At the r2SCAN meta-GGA level, Nb2CBi2 (space group P-3m1) shows a total magnetic moment per atom of 0.00 μB per atom.